Formula & Space group & System & Method & Energy difference ΔE with respect to the unstrained lattice [meV atom⁻¹] & Mean in-plane stress (negative in compression) [GPa] \\
\hline
tetragonal Nb$_{3}$MoRu$_{2}$ intermetallic & P4/mmm & (001) biaxial strain, ε$_{∥}$ = +2%, ε$_{⊥}$ = 0 & MACE-MPA-0 (machine-learned potential) & 20.39 & 9.545 \\